First-principles data

Crystal & System & Theory & Remark & XPS chemical shift ΔEb of the In 3d level relative to its mean in the defect-free film [eV] \\
\hline
reduced-density amorphous InGaZnO4 (ρ = 4.75 g cm⁻³) & In atom (with a share of the trapped electrons; neighbours O at 2.15, 2.22 and 2.36 Å; nearest metal Zn at 2.72 Å; 3.9 Å from the defect) at interstitial H (charge -1; as a hydroxyl; nearest metals Zn at 2.5 Å, Zn at 2.5 Å, Zn at 3.2 Å, Ga at 3.6 Å and In at 3.6 Å) & HSE06 ΔSCF on r²SCAN geometries & not checked against measurements; a learned potential made the glass; metals trap two of the electrons, and in HSE06 such forms are almost never as stable as charge +1; without the cell's charged background, about 0.2 eV higher per unit of positive charge & -0.68 \\